Simulation summary

Ge2S3 in Pnma, #62 | r²SCAN+rVV10 | calculated least direct gap: 0.66 eV
Mg2Si2As3P in C2 | hybrid DFT (HSE06) | calculated least direct gap: 1.80 eV
SrPtIn2 in Cmcm, #63 | r²SCAN, from the Fermi surface | mean plasma frequency: 4.23 eV
Sr4Pd5Zn3 in P-6m2, #187 | DFT (r2SCAN) | density: 6.26 g/cm³ | energy above competing phases: 58 meV/atom | cohesive energy: 3.24 eV/atom | states at Fermi level: 0.43 per eV per atom
YHf4N4 in I4/m, #87 | DFT (r2SCAN) | resistivity at 300 K of a square wire 8 nm wide in r2SCAN: 40.4 μΩ cm
Fe4Co5(110) in I4/mmm, #139 | DFT (r2SCAN) | work function: 4.86 eV
orthorhombic nickel(II) arsenate, temperature: 300 | hybrid DFT (HSE06) (remark: without scattering by spins) | lattice thermal conductivity in its best direction at 300 K by the Boltzmann equation in HSE06: 14.63 W/(m K) | mean lattice thermal conductivity with one isotope of each element at 300 K by the Boltzmann equation in HSE06: 12.85 W/(m K) | lattice thermal conductivity along a at 300 K by the Boltzmann equation in HSE06: 12.62 W/(m K) | lattice thermal conductivity along b at 300 K by the Boltzmann equation in HSE06: 10.96 W/(m K) | lattice thermal conductivity along c at 300 K by the Boltzmann equation in HSE06: 14.63 W/(m K)
inverse spinel zinc orthostannate in Imma, #74 | HSE06 with spin-orbit coupling where it matters, averaged at 300 K, over all directions | mean hole mass in HSE06: 2.16 mₑ
In2PbTe in I-42d, #122 | HSE06+D3 | volume: 36.1 Å³/atom
RaSi6N8 in Imm2, #44 | an optimally tuned hybrid (PBE-based) | tuned share of exact exchange at short range: 26.9 % | spread of the Wannier function that it's tuned on: 1.40 Å²
Sr3In2Ge in Cmcm, #63 | DFT (r2SCAN) | energy of formation: -0.62 eV/atom
Cs3YF6 in I4/mmm, #139 | r²SCAN0 | net moment: 0.00 μB/atom